Within optB88-vdW//rev-vdW-DF2, the splitting of Si2H6* into 2 SiH3* on the rhodium (211) facet bearing an acetylacetonate (acac) adlayer of 1.7 ligands per nm² (1.78 nm² cell, acac: acetylacetonate) (remark: not checked against measurements; it may split as it lands; an adsorbed state may be short-lived) is found to have a ΔE_rxn (species adsorbed separately) of -3.66 eV.

Within optB88-vdW//rev-vdW-DF2, O2(ads) → 2 O(ads) on Ir(100) (remark: not checked against measurements) is found to have a ΔE_rxn (species adsorbed separately) of -2.26 eV.

Within optB88-vdW//rev-vdW-DF2, the reaction CH3OH* → CH2OH* + H* on Ru(0001) precovered with 1.3 (Cp) per nm² (1.59 nm² cell) (remark: not checked against measurements) is found to have a ΔE_rxn (species adsorbed separately) of -0.11 eV.

Within rev-vdW-DF2, SiH3CH3(ad) → SiH2CH3(ad) + H(ad) on Ni/Si-terminated NiSi(111) precovered with 2.6 × 10¹⁴ Si atoms/cm² (simulation cell of 1.16 nm² in the surface plane) (remark: not checked against measurements) is found to have a ΔE_rxn (species adsorbed separately) of -0.75 eV.